DFT results

Within DFT-PBEsol, AgZn2GaS2Se2 (space group Cm) is found to have a mean distance from Zn to its 4 nearest neighbours of 2.412 Å. Cd2Mg3ZnS6 (cadmium magnesium zinc sulfide) (space group Pm) was studied in DFT-PBEsol, where its mean distance from Zn to its 4 nearest neighbours equals 2.366 Å and its mean distance from Mg to its 4 nearest neighbours equals 2.448 Å. MgZnSe2 (magnesium zinc selenide) (space group Cm) was studied in DFT-PBEsol, where its mean distance from Zn to its 4 nearest neighbours equals 2.455 Å. Within DFT (r2SCAN), MgZn3Cd2S4Se2 (space group P1) is found to have a mean distance from Zn to its 4 nearest neighbours of 2.372 Å. Cd4ZnHg3Se4Te4 (space group Cm) was studied in DFT-PBEsol, where its mean distance from Zn to its 4 nearest neighbours equals 2.529 Å and its mean distance from Hg to its 4 nearest neighbours equals 2.717 Å. MgZn3S2Se2 (space group Pm) was studied in DFT-PBEsol, where its mean distance from Zn to its 4 nearest neighbours equals 2.396 Å and its mean distance from Mg to its 4 nearest neighbours equals 2.467 Å. Mg4Zn3CdTe8 (space group C2) was studied in hybrid DFT (HSE06), where its mean distance from Zn to its 4 nearest neighbours equals 2.676 Å and its mean distance from Cd to its 4 nearest neighbours equals 2.817 Å. ZnCdO2 (space group Cm) was studied in DFT (r2SCAN), where its mean distance from Zn to its 4 nearest neighbours equals 1.975 Å and its mean distance from Cd to its 4 nearest neighbours equals 2.199 Å.